First-principles data

Q: What does HSE06 on r²SCAN geometries give for an O atom (bonded to 1 In, 1 Ga and 2 Zn at 1.94 to 2.27 Å) in low-density a-InGaZnO4 (ρ = 5.53 g/cm³) (sample 4, generated by quenching, no defect introduced) (remark: such values missed their lab check; a learned potential made the glass)?
A: The ¹⁷O quadrupolar coupling constant C_Q is -4.18 MHz.